Simulation summary

crystal & space group & system & method & result \\
\hline
HgCdSSe & P3m1 & - & PET-OMat-S (machine-learned potential) & lowest optical-branch frequency at the BZ center (negative for an imaginary mode) 23.18 1/cm \\
Zr5W3 intermetallic & P4/mmm, tetragonal & - & LAK & density of states within about 0.2 eV of the Fermi energy 1.330 states/eV per atom \\
Sc6CrIr5 intermetallic & Immm, orthorhombic & at 1.5 GPa & PET-OMat-S (machine-learned potential) & mean atomic volume 16.8 Å³ per atom \\
LaCrCl2F4 & I4/mmm, tetragonal & AFM, alternating (110) planes & PBE0 & maximum atom-resolved spin moment 2.577 μ_B \\